{"compound": "NiCo3Ag3Cu", "space_group": "P-4m2", "method": "PET-OMat-S (machine-learned potential)", "elastic tensor component C11 [GPa]": 133.6, "elastic tensor component C12 [GPa]": 147.5, "elastic tensor component C13 [GPa]": 115.5, "elastic tensor component C33 [GPa]": 175.8, "elastic tensor component C44 [GPa]": 51.11}
{"compound": "ZrPdPtTl", "space_group": "F-43m", "method": "SevenNet-0 (machine-learned potential)", "elastic tensor component C11 [GPa]": 133.4, "elastic tensor component C12 [GPa]": 146.7, "elastic tensor component C44 [GPa]": 42.47}
{"compound": "In2Zn5", "space_group": "R-3m", "method": "PET-OMAD-S (machine-learned potential)", "elastic tensor component C11 [GPa]": 88.38, "elastic tensor component C12 [GPa]": 50.52, "elastic tensor component C13 [GPa]": 42.54, "elastic tensor component C33 [GPa]": 52.87, "elastic tensor component C44 [GPa]": 2.72}
{"compound": "NpTe", "space_group": "Pm-3m", "method": "r2SCAN meta-GGA", "remark": "doubtful", "elastic tensor component C11 [GPa]": 99.70, "elastic tensor component C12 [GPa]": 86.81, "elastic tensor component C44 [GPa]": -1.79}